Calculated properties

DFT-PBEsol predicts that tetragonal BaTiO3 in P4mm (+1.8% shear strain between [110] and [001]) (remark: doubtful: the cells may differ in a second way, such as a distortion that only some of them made, so their differences needn't come from the stated change) has a softest optical mode frequency at q = 0 (negative if unstable) of 166.9 cm^-1, a mean electronic dielectric constant ε∞ of 5.977 and a zero-frequency electronic refractive index (directional average) of 2.445. Measurements on unstrained BaTiO3 (P4mm) find an electronic permittivity of 5.4 and a refractive index of 2.49 (at 514 nm).

DFT-PBEsol predicts that Hf3ZrO8 in P-4m2 has a softest optical mode frequency at q = 0 (negative if unstable) of 38.81 cm^-1, a mean electronic dielectric constant ε∞ of 5.249, a zero-frequency electronic refractive index (directional average) of 2.291 and a birefringence (ne − no) of -0.110.

DFT-r2SCAN gives Al3AsSb2 in P3m1 a softest optical mode frequency at q = 0 (negative if unstable) of 50.53 cm^-1.

MACE-MPA-0 (machine-learned potential) predicts that NbNaO2 in P3m1 (remark: doubtful: it relaxed to a cell whose proportions differ from the given one's by over 8%) has a softest optical mode frequency at q = 0 (negative if unstable) of 53.59 cm^-1.